Calculated properties

Hf2VIrO8 [Cmm2] by r²SCAN -> formation energy -2.78 eV per atom
SnAuSb2 [Cmmm, orthorhombic] by HISS (remark: without LO-TO splitting) -> highest zone-center phonon 138 cm⁻¹
TiReS3Se [P3m1] by r2SCAN+D3(BJ) -> density 6.010 g/cm³, mean distance to the nearest neighbour 2.426 Å, lattice constant a 3.310 Å, lattice constant c 11.91 Å, mean distance from the Re site to its 6 nearest neighbours 2.449 Å
Zn3Hg4Se2Te5 [R3m, rhombohedral], +1.6% isotropic strain within the (11-20) plane by Stillinger-Weber (force field) (remark: without LO-TO splitting) -> highest zone-center phonon 290 cm⁻¹
Hf3SiC [Pm-3m, cubic] by WC -> density of states within about 0.2 eV of the Fermi level 0.700 states/eV per atom
Lu4C2SSe [P-6m2, hexagonal] by PET-OMAD-S (machine-learned potential) -> bulk modulus 100 GPa
CoSrSi [P4/nmm, tetragonal] by GGA-PBEsol -> elastic constant C33 35.92 GPa, elastic constant C44 20.53 GPa, Poisson's ratio (Hill average) 0.201, longitudinal speed of sound in a polycrystal 4.277 km/s, transverse speed of sound in a polycrystal 2.616 km/s, elastic Debye temperature 307.3 K
BiIn4Sb3 [I4mm, tetragonal] by GGA-PBEsol -> density of states within about 0.4 eV of the Fermi level 0.358 states/eV per atom, highest zone-centre vibration of the computed cell 141.5 cm⁻¹, energy of mixing from InBi and InSb in the P4/nmm structure 2.440 meV/atom
SiSTe [R-3m], -1.5% biaxial strain in the (0001) plane by HSE06+D3(BJ) -> density of states within about 0.2 eV of the Fermi level 0.253 states/eV per atom
Sc3S4 [I4/mmm, tetragonal], +1.6% isotropic strain within the (100) plane by GGA-PBEsol -> phonon-limited resistivity at 300 K 26.2 μΩ cm
W2GeSi3 [P4mm] by HSE -> bulk modulus 229 GPa
Ag2BaCl8 [I422, tetragonal] by GGA-PBEsol -> volume 28.1 Å³ per atom
chalcopyrite GaAgTe2, -3% isotropic strain within the (110) plane by HSE -> strain normal to the (110) plane 2.710 %
ZnHg2CdS4 [Cm, monoclinic], -1% axial strain in the [100] direction by GW (G₀W₀@HSE06) -> calculated band gap 1.52 eV
Ca2SSe [R-3m], +0.75% biaxial strain in the (0001) plane by r²SCAN -> lowest optical phonon at the zone centre (negative if imaginary) 148.6 cm⁻¹, mean lattice thermal conductivity at 300 K 9.407 W/(m K), lattice thermal conductivity across the c axis at 300 K 9.509 W/(m K), lattice thermal conductivity along the c axis at 300 K 9.202 W/(m K), mean lattice thermal conductivity at 300 K with a single isotope of each element 9.968 W/(m K)
Sn5Ge3 [P1, triclinic] by MACE-MPA-0 (machine-learned potential) -> formation energy 0.09 eV per atom